First-principles data

1. Zn5Cu4Ba2 (001) (space group #12), 12.4 Å film: HSE06 mean density of states in a window of roughly ±0.2 eV centred on EF 0.412 states/eV per atom
2. Ba5InAl5 (space group P-6m2), Ga substituting for Al (4-fold site), 1 in 15: r2SCAN (remark: doubtful: the cells may differ in a second way, such as a distortion that only some of them made, so their differences needn't come from the stated change) mean density of states in a window of roughly ±0.4 eV centred on EF 0.579 states/eV per atom
3. Ni5Pt3 (space group #65), Co_{Pt} center (next to 8 Ni and 4 Pt), 1 in 12: N12 (remark: doubtful: it includes the strain energy of another functional's geometry) ΔE_sub 0.1 eV
4. α-V2Zn3O8: PBEsol+DMFT long-time d-shell moment in the paramagnet (maximum over sites) 0.015 μ_B, maximum short-time (τ = 0) d-shell moment 1.478 μ_B